DFT results

N vacancy near the interface of SiO2 on Si3N4 (model 2), 6.3 Å from interface 2 in a-Si3N4, coordinated by 3 Si | TASK (remark: one site in one model; a metastable level in HSE06; the glass itself may hold the carrier; the defect moves or rebonds away from this site; not converged with the cell's size; the same calculation in HSE06 missed its lab check) | thermodynamic transition level ε(-2/-3) relative to the valence band maximum of amorphous Si3N4: 3.81 eV